Simulation summary

the Mo8P5 (100) surface in Pm (P-terminated, with Mo beneath and, on the other side, P-terminated, with 2 Mo beneath) was studied in r²SCAN, where its averaged surface energy E_surf equals 2.11 J m⁻² and its mean tensile surface stress τ (in-plane average) equals 1.8 N/m.
the BaCu3InS4 (111) surface in Ama2 (Cu-terminated, with S beneath and, on the other side, Cu-terminated, with 2 S beneath) was studied in r²SCAN, where its averaged surface energy E_surf equals 0.52 J m⁻² and its mean tensile surface stress τ (in-plane average) equals 0.8 N/m.
Within r²SCAN, the FeAl (100) surface in P4/mmm (Fe-terminated, with Al beneath and, on the other side, Al-terminated, with Fe beneath) is found to have an averaged surface energy E_surf of 2.27 J m⁻² and a mean tensile surface stress τ (in-plane average) of 2.1 N/m.
the Zr3Cu4Si4 (001) surface in Immm (terminated by half a plane of Zr, with 2 Cu beneath and, on the other side, terminated by half a plane of Zr, with ZrSi2 beneath) was studied in r²SCAN, where its averaged surface energy E_surf equals 1.93 J m⁻² and its mean tensile surface stress τ (in-plane average) equals 1.0 N/m.
Within r²SCAN, the RbCaFe4As4 (100) surface in P4/mmm (RbFe2As2-terminated, with CaFe2As2 beneath and, on the other side, CaFe2As2-terminated, with RbFe2As2 beneath) is found to have an averaged surface energy E_surf of 0.95 J m⁻² and a mean tensile surface stress τ (in-plane average) of 0.0 N/m.
Within r2SCAN+rVV10, the AgCuCdSiTe4 (101) surface in I-4 (terminated by half a plane of Cd, with Te beneath) is found to have an averaged surface energy E_surf of 0.48 J m⁻² and a mean tensile surface stress τ (in-plane average) of -0.1 N/m.
The (10-10) surface of IrO3 in R-3c (ending in 0.5 O (out of IrO3) over half a plane of IrO3 and IrO3 and, on the other side, ending in half a plane of IrO3 over IrO2.5 (out of IrO3) and IrO3) was studied in r²SCAN, where its averaged surface energy E_surf equals 1.31 J m⁻² and its mean tensile surface stress τ (in-plane average) equals -1.1 N/m.
the CaYPd4In2 (10-11) surface in P-6m2 (terminated by half a plane of In, with Ca beneath and, on the other side, terminated by half a plane of In, with Y beneath) was studied in r²SCAN, where its averaged surface energy E_surf equals 1.20 J m⁻² and its mean tensile surface stress τ (in-plane average) equals 1.0 N/m.
the Ca2Cu2Al3 (20-1) surface in C2/m (Al-terminated, with Cu beneath and, on the other side, terminated by 2 Ca, with Al beneath) was studied in r²SCAN, where its averaged surface energy E_surf equals 1.05 J m⁻² and its mean tensile surface stress τ (in-plane average) equals 0.2 N/m.
the La2PtCu (100) surface in Pmc2_1 (LaPt-terminated, with LaCu beneath and, on the other side, LaCu-terminated, with LaPt beneath) was studied in r²SCAN, where its averaged surface energy E_surf equals 1.00 J m⁻² and its mean tensile surface stress τ (in-plane average) equals 1.0 N/m.
Within r²SCAN, the IrAu4Zn5 (001) surface in P4/mmm (Zn-terminated, with Ir beneath and, on the other side, Au-terminated, with Zn, Au, Zn and Au beneath) is found to have an averaged surface energy E_surf of 1.02 J m⁻² and a mean tensile surface stress τ (in-plane average) of 1.2 N/m.
the stannite-type Cu2CdGeTe4 (110) surface (Te-terminated, with 2 Cu beneath and, on the other side, CdGeTe2-terminated, with Te beneath) was studied in r2SCAN+rVV10, where its averaged surface energy E_surf equals 0.53 J m⁻² and its mean tensile surface stress τ (in-plane average) equals 0.6 N/m.